compound; system; theory; remark; result
single Ru atom on freestanding 1H-phase MoTe2 monolayer with two Te vacancies on opposite faces at nearest sites; at the site where it adsorbs; r²SCAN+rVV10; this method missed its lab check; perpendicular distance from the mid-plane of the sheet 0.65 Å
lone Ne atom on a substrate-free monolayer of hexagonal BN with one vacant B site; at the physisorption minimum; r²SCAN+rVV10; -; "perpendicular distance to the sheet mid-plane 2.73 Å; lateral separation from the defect centre 0.86 Å; AIM atomic charge q(Ne) -0.01 e; closest Ne···N contact distance between guest and sheet 3.17 Å; closest Ne···B contact distance between guest and sheet 3.32 Å; largest atomic shift in the 2D host lattice 0.06 Å"
one Mo atom on free-standing pristine graphene, at 2% biaxial tension; at the transition state for passing through; r²SCAN+rVV10; -; "perpendicular distance from the mid-plane of the sheet 0.30 Å; Bader partial charge of molybdenum 1.51 e; Hirshfeld moment on Mo 0.67 μ_B; total magnetization 0 μ_B; r_min(Mo–C) 1.93 Å; deformation energy, E_def, of the 2D sheet 13.01 eV"
lone Na atom on a substrate-free pristine 1T-ZrS2 single layer; at the site where it adsorbs; r²SCAN+rVV10; this method missed its lab check; perpendicular distance from the mid-plane of the sheet 3.24 Å
one Ru atom on unsupported monolayer h-BN with a four-atom pore (one B and its three neighbours missing); at the site where it adsorbs; r²SCAN+rVV10; this method missed its lab check; perpendicular distance from the mid-plane of the sheet 0.00 Å
Sb adatom on free-standing 1L 1H-MoS2 with a MoS6 nanopore (one Mo and all six S bonded to it absent); at the site where it adsorbs; r²SCAN+rVV10; this method missed its lab check; perpendicular distance from the mid-plane of the sheet 0.01 Å
lone Sb atom on a substrate-free pristine 1T-SnS2 single layer; at the preferred binding site; r²SCAN+rVV10; -; "perpendicular distance from the mid-plane of the sheet 2.52 Å; Bader partial charge of antimony 0.94 e; r_min(Sb–S) 2.57 Å; r_min(Sb–Sn) 2.79 Å"
single Sb atom on free-standing graphene with a six-atom hole (one ring); at the energy maximum along the penetration reaction coordinate; r²SCAN+rVV10; the saddle is unconfirmed; "perpendicular distance from the mid-plane of the sheet 0.00 Å; Bader partial charge of antimony 0.89 e; Hirshfeld moment on Sb 0.71 μ_B; total magnetization 1 μ_B; r_min(Sb–C) 2.14 Å; deformation energy, E_def, of the 2D sheet 0.22 eV"
single Nb atom on freestanding pristine monolayer InSe; at the site where it adsorbs; r²SCAN+rVV10; this method missed its lab check; perpendicular distance from the mid-plane of the sheet 3.69 Å
isolated Re atom on suspended pristine bilayer SiO2 (hexagonal); at the site where it adsorbs; r²SCAN+rVV10; this method missed its lab check; perpendicular distance from the mid-plane of the sheet 4.98 Å
single Sc atom on a pristine graphene monolayer without a substrate; at the site where it adsorbs; r²SCAN+rVV10; this method missed its lab check; perpendicular distance from the mid-plane of the sheet 1.96 Å
one Ag atom on free-standing pristine monolayer h-BN, at 2% biaxial tension; at the energy maximum along the penetration reaction coordinate; r²SCAN+rVV10; -; "perpendicular distance from the mid-plane of the sheet 0.19 Å; Bader partial charge of silver 0.34 e; Hirshfeld moment on Ag 0.23 μ_B; total magnetization 1 μ_B; r_min(Ag–B) 2.03 Å; r_min(Ag–N) 2.03 Å"
single V atom on suspended 1H-MoS2 monolayer with a 21.8° 5-7 tilt grain boundary having S-S bonds; at the preferred binding site; r²SCAN+rVV10; -; "perpendicular distance from the mid-plane of the sheet 0.00 Å; Bader partial charge of vanadium 1.30 e; Hirshfeld moment on V 0.00 μ_B; total magnetization 1 μ_B; r_min(V–S) 2.28 Å; r_min(V–Mo) 2.49 Å"
single Rh atom on freestanding 1H-phase MoSe2 monolayer with two Se vacancies on opposite faces at nearest sites; at the energy maximum along the penetration reaction coordinate; r²SCAN+rVV10; the saddle is unconfirmed; "perpendicular distance from the mid-plane of the sheet 0.11 Å; Bader partial charge of rhodium -0.62 e; Hirshfeld moment on Rh 0.09 μ_B; total magnetization 1 μ_B; r_min(Rh–Mo) 2.28 Å; deformation energy, E_def, of the 2D sheet 3.19 eV"
lone Ru atom on a substrate-free pristine 1T-PtSe2 single layer; at the preferred binding site; r²SCAN+rVV10; -; "perpendicular distance from the mid-plane of the sheet 0.47 Å; Bader partial charge of ruthenium 0.50 e; Hirshfeld moment on Ru 0.00 μ_B; total magnetization 0 μ_B; r_min(Ru–Se) 2.31 Å; r_min(Ru–Pt) 2.59 Å"
system of one He atom and a single unsupported 1H-MoS2 sheet without defects; at the physisorption minimum; r²SCAN+rVV10; -; "perpendicular distance to the sheet mid-plane 4.80 Å; AIM atomic charge q(He) 0.00 e; closest He···S contact distance between guest and sheet 3.69 Å; largest atomic shift in the 2D host lattice 0.00 Å; total spin moment Ms 0.00 μ_B"
one Pt atom on free-standing graphene with a single C vacancy, at 2% biaxial tension; at the transition state for passing through; r²SCAN+rVV10; -; "perpendicular distance from the mid-plane of the sheet 0.00 Å; Bader partial charge of platinum 0.31 e; Hirshfeld moment on Pt 0.00 μ_B; total magnetization 0 μ_B; r_min(Pt–C) 1.80 Å; deformation energy, E_def, of the 2D sheet 1.44 eV"
single Sr atom on free-standing graphene with a V4 pore formed by removing a C atom together with its three nearest neighbours, 6 rim atoms each capped by one H; at the site where it adsorbs; r²SCAN+rVV10; this method missed its lab check; perpendicular distance from the mid-plane of the sheet 1.27 Å
Y adatom on free-standing 1L 1H-MoS2 with a MoS6 nanopore (one Mo and all six S bonded to it absent); at the energy maximum along the penetration reaction coordinate; r²SCAN+rVV10; -; "perpendicular distance from the mid-plane of the sheet 0.00 Å; Bader partial charge of yttrium 1.50 e; r_min(Y–Mo) 3.07 Å; deformation energy, E_def, of the 2D sheet 0.11 eV"
one Bi atom on free-standing monolayer 1H-WS2 with two S vacancies, one in each face and as close as they can be; at the transition state for passing through; r²SCAN+rVV10; -; "perpendicular distance from the mid-plane of the sheet 0.00 Å; Bader partial charge of bismuth -0.13 e; Hirshfeld moment on Bi 0.02 μ_B; total magnetization 1 μ_B; r_min(Bi–W) 2.55 Å; deformation energy, E_def, of the 2D sheet 6.87 eV"
one Na atom on a free-standing pristine MoS2 monolayer with the trigonal prismatic 1H structure; at the energy maximum along the penetration reaction coordinate; r²SCAN+rVV10; -; "perpendicular distance from the mid-plane of the sheet 0.00 Å; Bader partial charge of sodium 0.78 e; Hirshfeld moment on Na 0.01 μ_B; total magnetization 1 μ_B; r_min(Na–Mo) 2.27 Å; r_min(Na–S) 2.37 Å"
single Re atom on freestanding 1H-phase MoS2 monolayer with two S vacancies on opposite faces at nearest sites; at the energy maximum along the penetration reaction coordinate; r²SCAN+rVV10; -; "perpendicular distance from the mid-plane of the sheet 0.11 Å; Bader partial charge of rhenium -0.14 e; Hirshfeld moment on Re 0.36 μ_B; total magnetization 1 μ_B; r_min(Re–Mo) 2.20 Å; r_min(Re–S) 2.71 Å"
lone Li atom on a substrate-free pristine 1T-PtS2 single layer; at the energy maximum along the penetration reaction coordinate; r²SCAN+rVV10; -; "perpendicular distance from the mid-plane of the sheet 0.22 Å; Bader partial charge of lithium 0.83 e; Hirshfeld moment on Li 0.03 μ_B; total magnetization 1 μ_B; r_min(Li–S) 2.03 Å; r_min(Li–Pt) 2.10 Å"
one Zr atom on free-standing monolayer 1T-HfS2 with two S vacancies, one in each face and as close as they can be; where it lands; r²SCAN+rVV10; this method missed its lab check; perpendicular distance from the mid-plane of the sheet 2.50 Å
free-standing monolayer h-BN with a four-atom hole (one N and its three neighbours) whose 6 rim atoms are O-substituted, plus one adsorbed Cs atom; at the site where it adsorbs; r²SCAN+rVV10; this method missed its lab check; perpendicular distance from the mid-plane of the sheet 1.88 Å
one Rh atom on free-standing monolayer 1T-HfS2 with two S vacancies, one in each face and as close as they can be; at the transition state for passing through; r²SCAN+rVV10; -; "perpendicular distance from the mid-plane of the sheet 0.12 Å; Bader partial charge of rhodium -0.56 e; r_min(Rh–S) 2.37 Å; r_min(Rh–Hf) 2.41 Å; deformation energy, E_def, of the 2D sheet 1.03 eV"
one Mo atom on free-standing monolayer 1H-MoS2 with two S vacancies, one in each face and as close as they can be, at 6% biaxial tension; at the transition state for passing through; r²SCAN+rVV10; -; "perpendicular distance from the mid-plane of the sheet 0.00 Å; Bader partial charge of molybdenum 0.20 e; Hirshfeld moment on Mo 0.33 μ_B; total magnetization 2 μ_B; shortest Mo-Mo distance 2.37 Å; deformation energy, E_def, of the 2D sheet 0.57 eV"
one Al atom on unsupported monolayer h-BN with a four-atom pore (one B and its three neighbours missing); at the site where it adsorbs; r²SCAN+rVV10; this method missed its lab check; perpendicular distance from the mid-plane of the sheet 1.73 Å
one Nb atom on free-standing pristine monolayer 1T-ZrS2; at the transition state for passing through; r²SCAN+rVV10; -; "perpendicular distance from the mid-plane of the sheet 0.17 Å; Bader partial charge of niobium 1.40 e; Hirshfeld moment on Nb 0.43 μ_B; total magnetization 1 μ_B; r_min(Nb–S) 2.37 Å; r_min(Nb–Zr) 2.81 Å"
single W atom on suspended 1H-MoS2 monolayer with a 21.8° 5-7 tilt grain boundary having Mo-Mo bonds; at the energy maximum along the penetration reaction coordinate; r²SCAN+rVV10; -; "perpendicular distance from the mid-plane of the sheet 0.91 Å; Bader partial charge of tungsten 0.86 e; r_min(W–S) 2.41 Å; r_min(W–Mo) 2.46 Å; deformation energy, E_def, of the 2D sheet 1.74 eV"
lone Ga atom on a substrate-free pristine 1T-HfS2 single layer; at the site where it adsorbs; r²SCAN+rVV10; this method missed its lab check; perpendicular distance from the mid-plane of the sheet 3.20 Å
Ru adatom on free-standing graphene with a hexavacancy (one six-membered ring missing) whose 6 rim atoms are replaced by N; at the site where it adsorbs; r²SCAN+rVV10; this method missed its lab check; perpendicular distance from the mid-plane of the sheet 0.00 Å